Relaxed structures from a DFT study of atomic I adsorbed on Co/Si-terminated CoSi(100) precovered with 4.3 PF3 per nm²

They can include metastable forms and reference structures, such as a clean host or a free molecule. Learned potentials proposed many of the starting structures, and made any amorphous part.

A slab (Co48F15IP5Si48), relaxed in rev-vdW-DF2 with the first 48 atoms held:
117
Lattice="12.4992 0 0 -3.1248 9.3744 0 0 0 25" pbc="T T F"
Co 0 2.219 6
Co 6.25 2.219 6
Co 3.125 5.344 6
Co 9.374 5.344 6
Co 0 8.469 6
Co 6.25 8.469 6
Si 0.983 0 6.055
Si 7.232 0 6.055
Si 4.107 3.125 6.055
Si 10.357 3.125 6.055
Si 0.983 6.25 6.055
Si 7.232 6.25 6.055
Si 4.687 0.58 6.874
Si 10.937 0.58 6.874
Co 2.468 1.562 6.929
Co 8.718 1.562 6.929
Si 1.562 3.704 6.874
Si 7.812 3.704 6.874
Co -0.657 4.687 6.929
Co 5.593 4.687 6.929
Si -1.562 6.829 6.874
Si 4.687 6.829 6.874
Co 2.468 7.812 6.929
Co 8.718 7.812 6.929
Co 4.687 2.468 8.21
Co 10.937 2.468 8.21
Co 1.562 5.593 8.21
Co 7.812 5.593 8.21
Co -1.562 8.718 8.21
Co 4.687 8.718 8.21
Si 0.58 1.562 8.264
Si 6.829 1.562 8.264
Si 3.704 4.687 8.264
Si 9.954 4.687 8.264
Si 0.58 7.812 8.264
Si 6.829 7.812 8.264
Co 5.344 0 9.139
Co 11.594 0 9.139
Si 3.125 0.983 9.084
Si 9.374 0.983 9.084
Co 2.219 3.125 9.139
Co 8.469 3.125 9.139
Si 0 4.107 9.084
Si 6.25 4.107 9.084
Co -0.906 6.25 9.139
Co 5.344 6.25 9.139
Si 3.125 7.232 9.084
Si 9.374 7.232 9.084
Co 0.015 2.217 10.421
Co 6.269 2.226 10.422
Co 3.138 5.343 10.422
Co 9.388 5.349 10.424
Co 0.01 8.468 10.416
Co 6.264 8.469 10.422
Si 0.984 0.002 10.483
Si 7.241 0.005 10.493
Si 4.111 3.128 10.48
Si 10.368 3.131 10.499
Si 0.986 6.249 10.486
Si 7.234 6.257 10.492
Si 4.701 0.57 11.292
Si 10.951 0.564 11.304
Co 2.478 1.543 11.323
Co 8.722 1.57 11.343
Si 1.566 3.672 11.32
Si 7.835 3.697 11.294
Co 5.589 4.684 11.343
Si -1.541 6.816 11.293
Si 4.703 6.811 11.302
Co 2.461 7.823 11.331
Co 8.707 7.814 11.346
Co -0.665 4.687 11.363
Co 4.734 2.45 12.584
Co 10.999 2.443 12.619
Co 1.59 5.575 12.585
Co 7.844 5.571 12.604
Co -1.53 8.697 12.591
Co 4.727 8.68 12.607
Si 3.701 4.606 12.845
Si 0.588 1.484 12.85
Si 6.856 1.495 12.862
Si 9.98 4.623 12.883
Si 6.828 7.723 12.908
Si 0.598 7.76 12.859
Si 3.212 0.89 13.438
Si 9.441 0.894 13.426
Si 6.335 3.992 13.419
Si 3.167 7.14 13.419
Si 9.458 7.122 13.409
Co 2.234 2.969 13.484
Si 0.096 4.032 13.527
Co 8.488 3.013 13.56
Co 5.319 6.08 13.579
Co -0.884 6.15 13.561
Co 8.457 9.218 13.577
Co 2.237 9.268 13.55
P 5.591 0.25 15.578
P 8.788 3.29 15.591
P 5.159 5.991 15.645
P -0.659 6.54 15.582
P 8.412 9.132 15.652
I 1.606 3.32 15.9
F 5.46 1.746 16.069
F -1.038 7.992 16.086
F 10.251 3.119 16.161
F 8.479 4.719 16.192
F 0.775 6.475 16.229
F 3.748 6.273 16.31
F 3.846 9.274 16.261
F 10.202 0.182 16.392
F 5.461 4.64 16.414
F 8.604 7.731 16.368
F 0.036 0.57 16.555
F 6.006 6.946 16.566
F 8.046 2.444 16.689
F -1.428 5.734 16.693
F 1.526 8.994 16.67

A slab (Co48F15IP5Si48), relaxed in rev-vdW-DF2 with the first 48 atoms held:
117
Lattice="12.4992 0 0 -3.1248 9.3744 0 0 0 25" pbc="T T F"
Co 0 2.219 6
Co 6.25 2.219 6
Co 3.125 5.344 6
Co 9.374 5.344 6
Co 0 8.469 6
Co 6.25 8.469 6
Si 0.983 0 6.055
Si 7.232 0 6.055
Si 4.107 3.125 6.055
Si 10.357 3.125 6.055
Si 0.983 6.25 6.055
Si 7.232 6.25 6.055
Si 4.687 0.58 6.874
Si 10.937 0.58 6.874
Co 2.468 1.562 6.929
Co 8.718 1.562 6.929
Si 1.562 3.704 6.874
Si 7.812 3.704 6.874
Co -0.657 4.687 6.929
Co 5.593 4.687 6.929
Si -1.562 6.829 6.874
Si 4.687 6.829 6.874
Co 2.468 7.812 6.929
Co 8.718 7.812 6.929
Co 4.687 2.468 8.21
Co 10.937 2.468 8.21
Co 1.562 5.593 8.21
Co 7.812 5.593 8.21
Co -1.562 8.718 8.21
Co 4.687 8.718 8.21
Si 0.58 1.562 8.264
Si 6.829 1.562 8.264
Si 3.704 4.687 8.264
Si 9.954 4.687 8.264
Si 0.58 7.812 8.264
Si 6.829 7.812 8.264
Co 5.344 0 9.139
Co 11.594 0 9.139
Si 3.125 0.983 9.084
Si 9.374 0.983 9.084
Co 2.219 3.125 9.139
Co 8.469 3.125 9.139
Si 0 4.107 9.084
Si 6.25 4.107 9.084
Co -0.906 6.25 9.139
Co 5.344 6.25 9.139
Si 3.125 7.232 9.084
Si 9.374 7.232 9.084
Co 0.017 2.223 10.416
Co 6.266 2.217 10.419
Co 9.388 5.342 10.422
Co 3.138 5.354 10.424
Co 0.017 8.466 10.42
Co 6.258 8.47 10.423
Si 0.988 0.001 10.489
Si 7.238 0.003 10.492
Si 4.117 3.134 10.488
Si 10.356 3.119 10.487
Si 0.987 6.258 10.493
Si 7.236 6.253 10.488
Si 4.701 0.56 11.297
Si 10.948 0.561 11.3
Co 8.734 1.53 11.347
Co 2.46 1.565 11.331
Si 1.585 3.696 11.289
Si 7.823 3.68 11.312
Co -0.661 4.678 11.341
Co 5.586 4.696 11.348
Si -1.54 6.806 11.298
Si 4.706 6.827 11.302
Co 8.715 7.818 11.335
Co 2.462 7.815 11.355
Co 4.728 2.438 12.588
Co 10.976 2.435 12.584
Co 1.597 5.568 12.603
Co 7.848 5.606 12.595
Co -1.512 8.675 12.597
Co 4.727 8.714 12.613
Si 6.826 1.494 12.836
Si 9.944 4.611 12.84
Si 0.602 1.494 12.861
Si 3.729 4.626 12.87
Si 0.586 7.716 12.912
Si 6.842 7.776 12.881
Si 3.19 0.89 13.406
Si 0.091 3.973 13.407
Si 3.213 7.133 13.431
Si 9.439 7.132 13.414
Si 9.481 0.906 13.542
Co 2.246 3.005 13.547
Co 8.433 3.028 13.457
Si 6.336 4.035 13.451
Co -0.921 6.066 13.579
Co 5.357 6.149 13.559
Co 2.204 9.224 13.578
Co 8.514 9.255 13.555
P 12.028 0.055 15.58
P 2.57 3.252 15.576
P -1.025 5.87 15.64
P 5.641 6.404 15.595
P 2.086 9.215 15.65
I 8.795 2.168 15.857
F 4.056 3.115 16.1
F -2.154 9.033 16.098
F 11.963 1.481 16.248
F 2.228 4.656 16.218
F 7.044 6.043 16.224
F 5.5 7.869 16.172
F -0.748 4.459 16.314
F 0.647 9.349 16.3
F 10.096 6.145 16.372
F 5.907 0.937 16.539
F 2.565 7.95 16.472
F -0.1 6.72 16.589
F 1.902 2.356 16.682
F 4.746 5.688 16.673
F 8.078 8.651 16.671

A slab (Co48F15IP5Si48), relaxed in rev-vdW-DF2 with the first 48 atoms held:
117
Lattice="12.4992 0 0 -3.1248 9.3744 0 0 0 25" pbc="T T F"
Co 0 2.219 6
Co 6.25 2.219 6
Co 3.125 5.344 6
Co 9.374 5.344 6
Co 0 8.469 6
Co 6.25 8.469 6
Si 0.983 0 6.055
Si 7.232 0 6.055
Si 4.107 3.125 6.055
Si 10.357 3.125 6.055
Si 0.983 6.25 6.055
Si 7.232 6.25 6.055
Si 4.687 0.58 6.874
Si 10.937 0.58 6.874
Co 2.468 1.562 6.929
Co 8.718 1.562 6.929
Si 1.562 3.704 6.874
Si 7.812 3.704 6.874
Co -0.657 4.687 6.929
Co 5.593 4.687 6.929
Si -1.562 6.829 6.874
Si 4.687 6.829 6.874
Co 2.468 7.812 6.929
Co 8.718 7.812 6.929
Co 4.687 2.468 8.21
Co 10.937 2.468 8.21
Co 1.562 5.593 8.21
Co 7.812 5.593 8.21
Co -1.562 8.718 8.21
Co 4.687 8.718 8.21
Si 0.58 1.562 8.264
Si 6.829 1.562 8.264
Si 3.704 4.687 8.264
Si 9.954 4.687 8.264
Si 0.58 7.812 8.264
Si 6.829 7.812 8.264
Co 5.344 0 9.139
Co 11.594 0 9.139
Si 3.125 0.983 9.084
Si 9.374 0.983 9.084
Co 2.219 3.125 9.139
Co 8.469 3.125 9.139
Si 0 4.107 9.084
Si 6.25 4.107 9.084
Co -0.906 6.25 9.139
Co 5.344 6.25 9.139
Si 3.125 7.232 9.084
Si 9.374 7.232 9.084
Co 0.015 2.219 10.422
Co 6.26 2.218 10.416
Co 3.14 5.341 10.421
Co 9.394 5.35 10.422
Co 0.013 8.473 10.424
Co 6.263 8.468 10.422
Si 0.985 0.007 10.492
Si 7.236 -0.001 10.486
Si 4.109 3.127 10.483
Si 10.366 3.13 10.493
Si 0.994 6.255 10.499
Si 7.235 6.252 10.48
Si 4.708 0.566 11.293
Si 10.953 0.561 11.301
Co 2.457 1.564 11.346
Co 8.711 1.573 11.33
Si 1.576 3.689 11.304
Si 7.825 3.695 11.292
Co -0.653 4.694 11.343
Co 5.602 4.668 11.324
Si -1.539 6.822 11.294
Si 4.691 6.797 11.319
Co 8.714 7.808 11.343
Co 2.459 7.811 11.363
Co 4.719 2.448 12.59
Co 10.976 2.429 12.607
Co 1.624 5.567 12.619
Co 7.859 5.574 12.584
Co -1.53 8.696 12.604
Co 4.715 8.7 12.585
Si 3.712 4.608 12.85
Si 6.826 7.73 12.844
Si 0.578 1.473 12.907
Si 6.847 1.51 12.859
Si 9.98 4.62 12.862
Si 0.605 7.747 12.883
Si 3.208 0.872 13.409
Si 9.417 0.89 13.419
Si 0.067 4.019 13.427
Si 6.336 4.015 13.439
Si 9.459 7.116 13.42
Co 5.357 6.094 13.485
Si 3.22 7.156 13.526
Co 2.207 2.968 13.577
Co 8.486 3.018 13.55
Co -0.887 6.138 13.56
Co 8.443 9.204 13.579
Co 2.241 9.274 13.561
P 5.59 0.292 15.582
P 8.723 3.369 15.578
P -0.589 6.418 15.591
P 8.287 9.116 15.645
P 2.165 2.884 15.652
I 4.75 6.442 15.906
F 5.221 1.748 16.082
F 8.58 4.862 16.074
F 7.022 0.217 16.232
F 10.11 3.03 16.25
F 0.874 6.247 16.164
F -0.897 7.849 16.188
F 10.003 0.03 16.315
F 2.361 1.486 16.37
F 0.83 3.307 16.393
F 8.584 7.764 16.414
F 12.264 0.694 16.563
F 3.161 3.701 16.552
F 7.796 2.726 16.674
F -1.333 5.576 16.691
F 1.687 8.867 16.692

A slab (Co48F15IP5Si48), relaxed in rev-vdW-DF2 with the first 48 atoms held:
117
Lattice="12.4992 0 0 -3.1248 9.3744 0 0 0 25" pbc="T T F"
Co 0 2.219 6
Co 6.25 2.219 6
Co 3.125 5.344 6
Co 9.374 5.344 6
Co 0 8.469 6
Co 6.25 8.469 6
Si 0.983 0 6.055
Si 7.232 0 6.055
Si 4.107 3.125 6.055
Si 10.357 3.125 6.055
Si 0.983 6.25 6.055
Si 7.232 6.25 6.055
Si 4.687 0.58 6.874
Si 10.937 0.58 6.874
Co 2.468 1.562 6.929
Co 8.718 1.562 6.929
Si 1.562 3.704 6.874
Si 7.812 3.704 6.874
Co -0.657 4.687 6.929
Co 5.593 4.687 6.929
Si -1.562 6.829 6.874
Si 4.687 6.829 6.874
Co 2.468 7.812 6.929
Co 8.718 7.812 6.929
Co 4.687 2.468 8.21
Co 10.937 2.468 8.21
Co 1.562 5.593 8.21
Co 7.812 5.593 8.21
Co -1.562 8.718 8.21
Co 4.687 8.718 8.21
Si 0.58 1.562 8.264
Si 6.829 1.562 8.264
Si 3.704 4.687 8.264
Si 9.954 4.687 8.264
Si 0.58 7.812 8.264
Si 6.829 7.812 8.264
Co 5.344 0 9.139
Co 11.594 0 9.139
Si 3.125 0.983 9.084
Si 9.374 0.983 9.084
Co 2.219 3.125 9.139
Co 8.469 3.125 9.139
Si 0 4.107 9.084
Si 6.25 4.107 9.084
Co -0.906 6.25 9.139
Co 5.344 6.25 9.139
Si 3.125 7.232 9.084
Si 9.374 7.232 9.084
Co 0.018 2.216 10.42
Co 6.258 2.22 10.423
Co 3.141 5.342 10.419
Co 9.391 5.348 10.416
Co 0.013 8.478 10.424
Co 6.263 8.467 10.422
Si 0.987 0.009 10.493
Si 7.236 0.004 10.488
Si 4.113 3.128 10.492
Si 10.363 3.126 10.489
Si 7.231 6.244 10.487
Si 0.992 6.259 10.488
Si 4.705 0.578 11.302
Si 10.959 0.556 11.299
Co 8.716 1.569 11.335
Si 1.576 3.686 11.297
Si 7.823 3.687 11.299
Co -0.665 4.69 11.331
Co 5.609 4.655 11.347
Si -1.54 6.821 11.288
Si 4.698 6.806 11.312
Co 2.461 7.821 11.348
Co 8.713 7.803 11.341
Co 2.462 1.565 11.356
Co 10.987 2.425 12.597
Co 4.727 2.465 12.613
Co 1.603 5.564 12.588
Co 7.85 5.559 12.583
Co -1.528 8.694 12.603
Co 4.723 8.731 12.595
Si 3.701 4.62 12.835
Si 6.818 7.736 12.84
Si 0.586 1.467 12.912
Si 6.842 1.527 12.88
Si 9.977 4.62 12.86
Si 0.604 7.752 12.868
Si 3.213 0.885 13.432
Si 9.439 0.883 13.415
Si 0.065 4.016 13.406
Si 9.465 7.098 13.407
Si 6.356 4.031 13.542
Co -0.879 6.131 13.547
Co 5.308 6.153 13.458
Si 3.211 7.161 13.451
Co 2.204 2.976 13.578
Co 8.514 3.007 13.556
Co 8.453 9.191 13.578
Co 2.232 9.275 13.56
P 5.647 0.162 15.594
P 8.91 3.188 15.578
P -0.555 6.391 15.574
P 8.351 8.992 15.64
P 2.086 2.974 15.65
I 5.668 5.288 15.857
F 10.354 2.798 16.091
F 0.932 6.263 16.098
F 5.521 1.631 16.164
F 8.844 4.616 16.24
F -0.9 7.798 16.206
F 3.924 9.167 16.223
F 0.645 3.087 16.3
F 8.61 7.576 16.309
F 6.98 9.286 16.377
F 2.586 1.722 16.479
F 2.762 4.088 16.532
F -0.081 0.452 16.587
F 8.092 2.412 16.676
F -1.219 5.501 16.687
F 1.623 8.835 16.678

A slab (Co48F15IP5Si48), relaxed in rev-vdW-DF2 with the first 48 atoms held:
117
Lattice="12.4992 0 0 -3.1248 9.3744 0 0 0 25" pbc="T T F"
Co 0 2.219 6
Co 6.25 2.219 6
Co 3.125 5.344 6
Co 9.374 5.344 6
Co 0 8.469 6
Co 6.25 8.469 6
Si 0.983 0 6.055
Si 7.232 0 6.055
Si 4.107 3.125 6.055
Si 10.357 3.125 6.055
Si 0.983 6.25 6.055
Si 7.232 6.25 6.055
Si 4.687 0.58 6.874
Si 10.937 0.58 6.874
Co 2.468 1.562 6.929
Co 8.718 1.562 6.929
Si 1.562 3.704 6.874
Si 7.812 3.704 6.874
Co -0.657 4.687 6.929
Co 5.593 4.687 6.929
Si -1.562 6.829 6.874
Si 4.687 6.829 6.874
Co 2.468 7.812 6.929
Co 8.718 7.812 6.929
Co 4.687 2.468 8.21
Co 10.937 2.468 8.21
Co 1.562 5.593 8.21
Co 7.812 5.593 8.21
Co -1.562 8.718 8.21
Co 4.687 8.718 8.21
Si 0.58 1.562 8.264
Si 6.829 1.562 8.264
Si 3.704 4.687 8.264
Si 9.954 4.687 8.264
Si 0.58 7.812 8.264
Si 6.829 7.812 8.264
Co 5.344 0 9.139
Co 11.594 0 9.139
Si 3.125 0.983 9.084
Si 9.374 0.983 9.084
Co 2.219 3.125 9.139
Co 8.469 3.125 9.139
Si 0 4.107 9.084
Si 6.25 4.107 9.084
Co -0.906 6.25 9.139
Co 5.344 6.25 9.139
Si 3.125 7.232 9.084
Si 9.374 7.232 9.084
Co 0.015 2.216 10.42
Co 6.26 2.221 10.42
Co 3.143 5.342 10.422
Co 9.393 5.348 10.418
Co 0.013 8.474 10.424
Co 6.263 8.466 10.424
Si 0.985 0.007 10.492
Si 7.237 0.004 10.485
Si 4.111 3.13 10.488
Si 10.365 3.127 10.491
Si 0.993 6.254 10.492
Si 7.236 6.251 10.482
Si 4.706 0.572 11.295
Si 10.954 0.559 11.3
Co 8.712 1.574 11.333
Si 1.575 3.684 11.3
Si 7.825 3.696 11.293
Co -0.659 4.69 11.339
Co 5.602 4.678 11.335
Si -1.541 6.819 11.293
Si 4.7 6.803 11.319
Co 8.713 7.805 11.344
Co 2.46 1.562 11.351
Co 2.462 7.816 11.35
Co 10.979 2.428 12.603
Co 4.719 2.453 12.6
Co 1.615 5.56 12.6
Co 7.858 5.572 12.584
Co -1.529 8.694 12.603
Co 4.719 8.711 12.588
Si 0.58 1.472 12.906
Si 6.846 1.516 12.86
Si 3.712 4.611 12.852
Si 9.979 4.623 12.86
Si 0.605 7.75 12.867
Si 6.819 7.729 12.851
Si 3.21 0.875 13.423
Si 9.425 0.888 13.421
Si 0.067 4.015 13.423
Si 9.461 7.112 13.422
Si 6.338 4.021 13.453
Co 5.332 6.101 13.53
Si 3.21 7.154 13.458
Co 2.21 2.971 13.571
Co 8.49 3.021 13.556
Co -0.878 6.136 13.555
Co 8.448 9.203 13.574
Co 2.243 9.271 13.559
P 5.664 0.242 15.582
P 2.221 2.989 15.649
P 8.825 3.325 15.58
P -0.541 6.435 15.578
P 8.389 9.153 15.647
I 5.487 6.225 16.022
F 5.41 1.713 16.107
F 8.696 4.794 16.135
F 0.935 6.264 16.116
F 7.104 0.041 16.184
F 10.263 3 16.151
F -0.825 7.876 16.164
F 10.154 0.093 16.391
F 2.547 1.664 16.448
F 0.885 3.364 16.41
F 3.183 3.947 16.441
F 8.748 7.829 16.434
F -0.069 0.757 16.476
F 7.988 2.608 16.701
F -1.262 5.611 16.705
F 1.734 8.862 16.702
